clean Si(111)-2x2, adatom model, reaction Si2H6(g) → Si2H5* + H* (dissociative adsorption; Si2H5 goes to the Si rest atom and H to the Si adatom) at an adatom and the nearest rest atom (bare Si and bare Si), slab model with a 1.54 nm² lateral cell / transition-state theory on rev-vdW-DF2//r²SCAN+rVV10 (remark: r2SCAN+rVV10 missed its lab check on barriers; a lower path may exist) / lg(r/s⁻¹) per free surface site, gas → TS, 1 Torr, 400 °C: 0.0 / lg(r/s⁻¹) per free surface site, gas → TS, 1 Torr, 600 °C: 0.5 / lg(r/s⁻¹) per free surface site, gas → TS, 1 Torr, 800 °C: 0.9 / lg(r/s⁻¹) per free surface site, gas → TS, 1 Torr, 1000 °C: 1.2 / log10(k/s⁻¹) from the adsorbed state at 400 °C: 7.7 / log10(k/s⁻¹) from the adsorbed state at 600 °C: 8.7
amorphous SiO2 surface with an OH density of 4.1 nm⁻², etch step (*O)3Si(OH) + HF(g) → (*O)3SiF + H2O(g) (HF replacing OH), reactant-state bonds at one Si centre: r(Si–O) = 1.60/1.63/1.64/1.64 Å, cell area = 1.45 nm² / transition-state theory on RPBE//r²SCAN+rVV10 (remark: r2SCAN+rVV10 missed its lab check on barriers; one patch of a glass that a learned potential made; one site of one small amorphous model; the surface is metastable, as it has a lower form) / log10 of the pseudo-first-order rate constant in s⁻¹ per free site, from the gas at 1 Torr and 25 °C: -15.1 / log10 of the pseudo-first-order rate constant in s⁻¹ per free site, from the gas at 1 Torr and 250 °C: -7.6 / log10 of the pseudo-first-order rate constant in s⁻¹ per free site, from the gas at 1 Torr and 600 °C: -3.6 / log10(k/s⁻¹) from the adsorbed state at 25 °C: -8.9 / log10(k/s⁻¹) from the adsorbed state at 250 °C: 0.2